Task: estimate the r2SCAN+rVV10 result for a film of orthorhombic MoO3(100) on tetragonal SnO(001).
Answer: W_sep 0.743 J m-2, minimum atom–atom distance between film and substrate 2.99 Å and interface dipole potential step ΔV 2.53 eV

Task: estimate the r2SCAN+rVV10 result for Im-3m Li(110) on Cmcm CaAg(010), fit 3.
Answer: W_sep 0.920 J m-2, minimum atom–atom distance between film and substrate 2.84 Å and work function of Li minus that of CaAg 0.486 eV